Cs3K(TeO3)2 (space group P-3) was studied in an estimate of the branch point (r2SCAN+rVV10), where its branch-point energy relative to the valence band maximum equals 2.13 eV.